First-principles data

When a free-standing (011) film of 8 cation layers cut from polar orthorhombic (Pca21) Hf0.5Zr0.5O2 (polar axis c, Hf and Zr in alternate planes, with 3 × (O replaced by 2 F) on each face per 37 Å² cell) is calculated with one-shot HSE06 on r²SCAN+rVV10 orbitals and geometries (remark: not checked against measurements; the k-mesh can miss a band edge), the ionization potential (IP) on the positive-polarization side is 9.29 eV, the IP on the negative side of the polarization is 10.49 eV, the electron affinity of the positive polar surface is 4.11 eV, the E_vac − E_CBM at the negative polar face is 5.31 eV and the computed band gap (counting any surface states) is 5.2 eV. When a vacuum-separated HfO2 (010) slab containing 5 cation planes and constructed from the nonpolar orthorhombic structure (space group Pbcn) (clean slab, indexed to a 4.9 × 5.7 × 5.2 Å bulk cell) is calculated with one-shot HSE06 on r²SCAN+rVV10 orbitals and geometries (remark: not checked against measurements; the k-mesh can miss a band edge), the E_vac − E_VBM averaged over both surfaces is 8.07 eV, the E_ea averaged over the two sides is 2.17 eV and the computed band gap (counting any surface states) is 5.9 eV. When a free-standing (-111) film of 5 cation layers cut from monoclinic (P21/c) ZrO2 (at +3% biaxial strain, bare) is calculated with r²SCAN+rVV10 (remark: not checked against measurements; the k-mesh can miss a band edge), the E_vac − E_VBM averaged over both surfaces is 6.71 eV, the E_ea averaged over the two sides is 2.72 eV and the computed band gap (counting any surface states) is 4.0 eV.